Simulation summary

compound & space group & system & method & remark & result \\
\hline
Cu$_3$La$_2$Si & P6$_3$/mmc & - & r²SCAN & - & V/N 18.4 Å³ per atom \\
CoFe$_7$ & P$\bar{6}$m2 & Mn-on-Fe substitution (Mn$_{\mathrm{Fe}}$) (site 2 of 4), doped with 14.3% manganese & HISS & doubtful: the cells may be in different spin or electronic states, so their differences needn't come from the stated change & mean density of states in a window of roughly ±0.4 eV centred on E$_F$ 0.544 states/eV per atom \\
MgCd2S2Te & P3m1 & neutral Te vacancy, 24-atom cell, from the pure elements & GGA-PBEsol & - & formation energy 1.74 eV \\
AlY$_2$LaC & P4/mmm & neutral Al-on-La antisite defect (Al$_{\mathrm{La}}$), 40 atoms/cell & TM & - & mean density of states in a window of roughly ±0.4 eV centred on E$_F$ 0.551 states/eV per atom \\
ZrNi5Al4 & P4/mmm & neutral Ni vacancy (site 2 of 3), 40-atom cell & LDA & - & mean density of states in a window of roughly ±0.4 eV centred on E$_F$ 0.579 states/eV per atom \\
ordered PtSSe$_{0.6}$Te$_{0.4}$ & P3m1 & neutral missing Te atom (V$_{\mathrm{Te}}$) (site 2 of 2), 45 atoms/cell & r²SCAN+D3(BJ) & - & mean density of states in a window of roughly ±0.4 eV centred on E$_F$ 0.256 states/eV per atom \\
Sn2SSe3 & R-3m & sheet, 2 layers & rev-vdW-DF2 & - & electron affinity χ 5.83 eV \\
TaYN$_2$ (11$\bar{2}$0) surface & P6$_3$/mmc & t$_{film}$ = 4.7 Å & r²SCAN & - & surface energy per unit area 2.35 J/m² \\
half-Heusler PdZrGe (110) surface & F$\bar{4}$3m & t$_{film}$ = 6.5 Å & MACE-MPA-0+D3(BJ) (machine-learned potential) & - & surface energy per unit area 1.99 J/m² \\
Pt$_2$YCa (110) surface & Fm$\bar{3}$m & t$_{film}$ = 9.7 Å & r²SCAN+SOC & doubtful & mean density of states in a window of roughly ±0.2 eV centred on E$_F$ 0.459 states/eV per atom \\
NiInO$_3$ (11$\bar{2}$0) surface & R3c & t$_{film}$ = 10.4 Å & HSE06 & - & theoretical bandgap energy 0.69 eV \\
Mg3Ga & - & (111) film, about 12 Å thick, with In for the outermost Ga & r²SCAN & - & vacuum work function 3.81 eV \\